Calculated properties

| Compound | Space group | System | Functional | Result |
|---|---|---|---|---|
| SrCuMnSe<sub>3</sub> | P2<sub>1</sub>/m | V<sub>Sr</sub>[0] defect, 24-site supercell | PBEsol | density of states within about 0.4 eV of the Fermi level 0.427 states/eV per atom; spin polarisation near the Fermi level 52.36 %; net spin moment of the cell 13.99 μB; largest spin moment on one atom 3.540 μB |
| NbMnAu<sub>2</sub> | P4/mmm | H<sub>i</sub>[0] defect, 32-site supercell | HSE06 | density of states within about 0.4 eV of the Fermi level 0.430 states/eV per atom; net spin moment of the cell 0.000 μB; largest spin moment on one atom 4.432 μB |
| L12 TiRh<sub>3</sub> | - | Lu<sub>Ti</sub> defect, with 25% lutetium | vdW-DF-cx | density of states within about 0.4 eV of the Fermi level 0.952 states/eV per atom |
| La<sub>2</sub>CoPd<sub>3</sub>Ge<sub>4</sub> | P4mm | Ca<sub>La</sub> defect (18-fold site), 1 out of 8 | HSE06 | density of states within about 0.4 eV of the Fermi level 0.475 states/eV per atom |
| Ta<sub>3</sub>NbAs<sub>4</sub>Se<sub>4</sub> | C2 | - | AM05 | density of states within about 0.4 eV of the Fermi level 0.562 states/eV per atom |
| Au<sub>7</sub>GaSn<sub>2</sub>Sb<sub>2</sub> | I4/mmm | Sn<sub>Au</sub>[0] defect (12-fold site), 24-site supercell | PBEsol | density of states within about 0.4 eV of the Fermi level 0.468 states/eV per atom |
| Ba4Sb3 | I-43d | neutral Sb interstitial, 28-atom cell | HSE06 | density of states within about 0.4 eV of the Fermi level 0.287 states/eV per atom |
| Sc2SiS | Cmcm | - | HISS | density of states within about 0.4 eV of the Fermi level 0.374 states/eV per atom |